Calculated properties

We ran DFT-HSE06 on an As vacancy near the interface of pseudomorphic In0.5Ga0.5As on InP(001) (6.6 Å into the In0.5Ga0.5As from interface 1, at a site bonded to 2 Ga + 2 In) (remark: one site in one model; this method missed its lab check) and found that its one third of the trace of the 115In hyperfine tensor A, atom with the most spin, charge state +2 is 439.8 MHz.